Calculated properties

C2(ads) → 2 C(ads) on Mo(111) by r2SCAN+rVV10//rev-vdW-DF2 (remark: the same calculation in rev-vdW-DF2 missed its lab check) → reaction barrier measured from the adsorbed reactant 2.10 eV
gaseous NbF5, 10 Pa in 100 Pa N2 by unimolecular rate theory on r2SCAN-D4//PBE0-D3(BJ) (remark: the same calculation in ωB97M-V missed its lab check on main-group rates; faster routes may be missing) → log10 of the upper-bound overall first-order rate of one-step unimolecular decomposition in s⁻¹ at 100 °C -57.1, log10 of the upper-bound overall first-order rate of one-step unimolecular decomposition in s⁻¹ at 200 °C -41.2, log10 of the upper-bound overall first-order rate of one-step unimolecular decomposition in s⁻¹ at 300 °C -30.9, log10 of the upper-bound overall first-order rate of one-step unimolecular decomposition in s⁻¹ at 400 °C -23.7
gaseous Mo(C2H4), name: (ethylene)molybdenum by ωB97M-V//ωB97X-D3(BJ) (remark: not checked against measurements; a ground state's spin is unsure; spin-contaminated) → adiabatic electron affinity (EA_a) 0.55 eV, vertical electron detachment energy of the anion 0.54 eV
tetragonal (P42/nmc) ZrO2 with La on 12.5% of the cation sites and compensating vacancies on 3.12% of the O sites, with the dopants clustered on neighbouring sites, Zr28La4O62 supercell, zero stress by DFT-LDA (remark: not checked against measurements; the tetragonal cell is distorted, and is tetragonal only on average) → shortest cell edge in the pseudocubic setting 5.099 Å, intermediate pseudocubic lattice parameter 5.110 Å, long-axis lattice parameter of the pseudocubic cell 5.150 Å